{"formula": "SrMnF5", "sg": "C2/c", "case": "fluorine-site sulfur (site 1 of 3), 1 in 20", "xc": "r2SCAN", "remark": "not the ground state", "total magnetic moment per cell [Bohr magnetons]": 15, "maximum local spin moment [Bohr magnetons]": 3.394}